Computed values

At the r²SCAN+rVV10 with HSE06 band edges level, the Ti interstitial in ordered Mg₀.₇₅Cd₀.₂₅Te in P4̄3m (ordered alloy, under the most favorable growth conditions for the defect, Δμ_Ti = -0.69 eV relative to the elemental phase) (remark: a lower state may be missing; not checked against measurements) shows an energy of formation for net charge +2 with the electron chemical potential at the VBM of -0.81 eV, an energy of formation for net charge +1 with the electron chemical potential at the VBM of 0.46 eV, an energy of formation for net charge 0 with the electron chemical potential at the VBM of 3.20 eV, an energy of formation for net charge -1 with the electron chemical potential at the VBM of 6.07 eV, an energy of formation for net charge -2 with the electron chemical potential at the VBM of 9.02 eV and an energy of formation for net charge -3 with the electron chemical potential at the VBM of 12.24 eV. At the r²SCAN with HSE06 band edges + a hydrogenic model with r²SCAN's band mass level, interstitial K in tetragonal BaTiO3 in P4mm (in the growth that favours it most, with chemical potentials relative to the elements of 0 eV for K) (remark: the perfect host is probably unstable at 0 K; a lower state may be missing; not checked against measurements) shows an energy of formation for net charge 0 with the electron chemical potential at the VBM of 6.43 eV. According to r²SCAN with HSE06 band edges, the Au interstitial in zinc-blende BP in F4̄3m (at the chemical-potential limit giving the lowest formation energy, Δμ(Au) = 0 eV (elemental reference)) (remark: a lower state may be missing; an unsure finite-size correction; not checked against measurements) has an energy of formation for net charge +2 with the electron chemical potential at the VBM of 8.25 eV. According to r²SCAN with HSE06 band edges + a hydrogenic model with r²SCAN's band mass, Te on the P site in ordered Ga₀.₂₅Al₀.₇₅P in P4̄3m (ordered phase of the alloy, optimal growth conditions for incorporation, chemical potentials of -0.24 eV (Te) and -0.4 eV (P) relative to their elemental references) (remark: not checked against measurements) has an energy of formation for net charge 0 with the electron chemical potential at the VBM of 1.54 eV. According to r²SCAN with HSE06 band edges, Mo on the Sc site in C-type O₃Sc₂ (Wyckoff site 8a, coordination number 6 with O ligands, mean distance 2.12 Å, optimal growth conditions for this dopant, elemental-referenced chemical potentials 0 eV (Mo) and -4.9 eV (Sc)) (remark: not checked against measurements) has an energy of formation for net charge -2 with the electron chemical potential at the VBM of 11.46 eV. At the r²SCAN with HSE06 band edges level, Sr on the Al site in Al₅O₁₂Y₃ garnet (Wyckoff site 16a, coordination number 6 with O ligands, mean distance 1.92 Å, optimal growth conditions for this dopant, elemental-referenced chemical potentials -5.14 eV (Sr) and -6.85 eV (Al)) (remark: not converged with the cell's size; not checked against measurements) shows an energy of formation for net charge +1 with the electron chemical potential at the VBM of 3.78 eV, an energy of formation for net charge -1 with the electron chemical potential at the VBM of 5.38 eV and a defect formation energy E^f for a mid-gap Fermi level of 2.26 eV. At the HSE06 level, the Ni interstitial in Al₂MgO₄ spinel in Fd3̄m (Δμi = 0 for all elements, relative to the elemental phases) (remark: a lower state may be missing; a hybrid suits this metal reservoir poorly; not checked against measurements) shows an energy of formation for net charge -2 with the electron chemical potential at the VBM of 20.18 eV. At the r²SCAN with HSE06 band edges level, Al on the Ti site in cubic perovskite O₃SrTi (under the most favourable growth conditions for the dopant, Δμ_Al = -6.88 eV and Δμ_Ti = -8.87 eV relative to the elemental phases) (remark: not checked against measurements) shows an energy of formation for net charge +1 with the electron chemical potential at the VBM of 0.68 eV. At the r²SCAN+rVV10 with HSE06 band edges level, vanadium on the Mo site in 2H-MoTe₂ in P6₃/mmc (under the most favourable growth conditions for the dopant, Δμ_V = -0.95 eV and Δμ_Mo = -0.2 eV relative to the elemental phases) (remark: the defect may not keep this charge in a larger cell; not checked against measurements) shows an energy of formation for net charge +1 with the electron chemical potential at the VBM of 1.17 eV. According to HSE06, interstitial Mn in Si2CN4 in Aea2 (with the pure elements as reservoirs) (remark: a lower state may be missing; a hybrid suits this metal reservoir poorly; not checked against measurements) has an energy of formation for net charge -2 with the electron chemical potential at the VBM of 10.20 eV. According to r²SCAN+rVV10 with HSE06 band edges, Nb on Ga's site in GaAlSb2 in P-4m2 (an ordered alloy, in the growth that favours it most, with chemical potentials relative to the elements of -0.81 eV for Nb and -0.3 eV for Ga) (remark: the defect may not keep this charge in a larger cell; not checked against measurements) has an energy of formation for net charge +2 with the electron chemical potential at the VBM of 2.77 eV. According to HSE06, P on the O site in HfO₄Si in I4₁/amd (Δμi = 0 for all elements, relative to the elemental phases) (remark: an unsure finite-size correction; not checked against measurements) has an energy of formation for net charge +7 with the electron chemical potential at the VBM of -8.87 eV. At the r²SCAN with HSE06 band edges level, Ba on the Y site in Al₃N₄Y in Cm (ordered phase of the alloy, optimal growth conditions for incorporation, chemical potentials of -0.48 eV (Ba) and -2.89 eV (Y) relative to their elemental references) (remark: the host itself is unstable; the chemical potentials are unsure; not checked against measurements) shows an energy of formation for net charge +1 with the electron chemical potential at the VBM of 2.65 eV, an energy of formation for net charge 0 with the electron chemical potential at the VBM of 3.56 eV, an energy of formation for net charge -1 with the electron chemical potential at the VBM of 5.12 eV and a defect formation energy E^f for a mid-gap Fermi level of 3.26 eV. At the r²SCAN+rVV10 with HSE06 band edges level, Sn on the S site in stibnite S₃Sb₂ in Pnma (at the 4c position, 3 × Sb at ⟨d⟩ = 2.75 Å, under the growth limit most favourable to the dopant (Δμ_Sn = -0.51 eV, Δμ_S = -0.53 eV, zero = pure element)) (remark: an unsure finite-size correction; not checked against measurements) shows an energy of formation for net charge +6 with the electron chemical potential at the VBM of -2.23 eV. At the r²SCAN with HSE06 band edges level, interstitial P in HfO2 in Pca21 (in the growth that favours it most, with chemical potentials relative to the elements of 0 eV for P) (remark: a lower state may be missing; the guest may have taken a host atom's site; not checked against measurements) shows an energy of formation for net charge -3 with the electron chemical potential at the VBM of 18.28 eV. According to r²SCAN with HSE06 band edges, the As interstitial in ordered Sc₀.₁₂₅Al₀.₈₇₅N in Cm (ordered alloy, under the most favorable growth conditions for the defect, Δμ_As = 0 eV relative to the elemental phase) (remark: a lower state may be missing; not converged with the cell's size; not checked against measurements) has an energy of formation for net charge -1 with the electron chemical potential at the VBM of 10.45 eV. At the r²SCAN with HSE06 band edges level, Si on the Mg site in ordered Mg₀.₂₅Zn₀.₇₅Se in P4̄3m (ordered phase of the alloy, optimal growth conditions for incorporation, chemical potentials of 0 eV (Si) and -2.1 eV (Mg) relative to their elemental references) (remark: not checked against measurements) shows an energy of formation for net charge +2 with the electron chemical potential at the VBM of -1.66 eV, an energy of formation for net charge 0 with the electron chemical potential at the VBM of 2.19 eV, an energy of formation for net charge -1 with the electron chemical potential at the VBM of 5.20 eV and an energy of formation for net charge -2 with the electron chemical potential at the VBM of 8.20 eV. According to r²SCAN with HSE06 band edges, the Mo interstitial in ordered In₀.₂₅Al₀.₇₅P in P4̄3m (ordered alloy, under the most favorable growth conditions for the defect, Δμ_Mo = -0.66 eV relative to the elemental phase) (remark: a lower state may be missing; not checked against measurements) has an energy of formation for net charge +2 with the electron chemical potential at the VBM of 1.90 eV, an energy of formation for net charge +1 with the electron chemical potential at the VBM of 2.57 eV, an energy of formation for net charge 0 with the electron chemical potential at the VBM of 3.83 eV and a defect formation energy E^f for a mid-gap Fermi level of 3.77 eV. According to r²SCAN with HSE06 band edges + a polaron self-interaction correction, Sc on the Sn site in O₄SnZn₂ in P4₁22 (under the most favourable growth conditions for the dopant, Δμ_Sc = -8.01 eV and Δμ_Sn = -3.41 eV relative to the elemental phases) (remark: not checked against measurements) has an energy of formation for net charge 0 with the electron chemical potential at the VBM of 2.00 eV. According to r²SCAN with HSE06 band edges, Ca on Zr's site in ZrSiO4 in I41/amd (in the growth that favours it most, with chemical potentials relative to the elements of -5.95 eV for Ca and -9.04 eV for Zr) (remark: not checked against measurements) has an energy of formation for net charge 0 with the electron chemical potential at the VBM of 5.24 eV, an energy of formation for net charge -2 with the electron chemical potential at the VBM of 6.94 eV and a defect formation energy E^f for a mid-gap Fermi level of 0.49 eV.